DFT results

When an N vacancy close to the Si3N4/Al0.25Ga0.75N interface for the two polar orientations of Al0.25Ga0.75N (1.2 Å into the amorphous Si3N4 from interface 1, the metal face, (0001), of Al0.25Ga0.75N against Si3N4, at a site bonded to 1 Ga + 2 Si) is calculated with HSE06 (remark: one site in one model; the glass itself may hold the carrier; this method missed its lab check), the vertical level above valence band of Al0.25Ga0.75N (charge +1 to 0) is 3.85 eV, the relaxation energy after the vertical transition (charge +1 to 0) is 0.92 eV, the vertical level above valence band of Al0.25Ga0.75N (charge 0 to +1) is 2.07 eV, the relaxation energy after the vertical transition (charge 0 to +1) is 0.86 eV and the mass-weighted displacement ΔQ between the charge states (+1/0) is 2.4 amu^½ Å.
We ran HSE06 on an N vacancy near the interface of Al2O3 on Al0.25Ga0.75N(0001) (1.5 Å into the Al0.25Ga0.75N from interface 1, the Ga face, (0001), of Al0.25Ga0.75N against Al2O3, at a site bonded to 1 Al + 3 Ga) (remark: one site in one model; a metastable level; the defect moves or rebonds away from this site; not converged with the cell's size; this method missed its lab check) and found that its vertical level above valence band of Al0.25Ga0.75N (charge +3 to +2) is 3.31 eV, its relaxation energy after the vertical transition (charge +3 to +2) is 1.64 eV, its vertical level above valence band of Al0.25Ga0.75N (charge +2 to +3) is 0.18 eV, its relaxation energy after the vertical transition (charge +2 to +3) is 1.49 eV and its mass-weighted displacement ΔQ between the charge states (+3/+2) is 5.6 amu^½ Å.
We ran HSE06 on an N dangling bond (backed by two Al and one Ga) near the interface of SiO2 on the polar faces of Al0.25Ga0.75N (1.0 Å into the Al0.25Ga0.75N from interface 2, the N face, (000-1), of Al0.25Ga0.75N against SiO2) (remark: one site in one model; this method failed its lab check on Si and SiC) and found that its vertical level above valence band of Al0.25Ga0.75N (charge 0 to -1) is 2.73 eV, its relaxation energy after the vertical transition (charge 0 to -1) is 0.94 eV, its vertical level above valence band of Al0.25Ga0.75N (charge -1 to 0) is 0.91 eV, its relaxation energy after the vertical transition (charge -1 to 0) is 0.87 eV and its mass-weighted displacement ΔQ between the charge states (0/-1) is 2.4 amu^½ Å.